| crystal | case | functional | remark | activation energy for molecular desorption from the Arrhenius equation at 250 °C [eV] | log10 of the molecular desorption rate constant in s⁻¹ at 150 °C | log10 of the molecular desorption rate constant in s⁻¹ at 250 °C |
|---|---|---|---|---|---|---|
| amorphous SiO2 with 4.1 OH per nm² | tetrakis(dimethylamido)hafnium adsorbed on a full inhibitor layer of butanoic acid (bound by nPrCOOH + OH* → C4H7O2* + H2O; 3.4 per nm²), 1.45 nm² cell | transition-state theory on rev-vdW-DF2//r2SCAN+rVV10 | not checked against measurements; one patch of a glass that a learned potential made; the slab has a lower form; with estimated vibrations | 0.64 | 11.5 | 13.0 |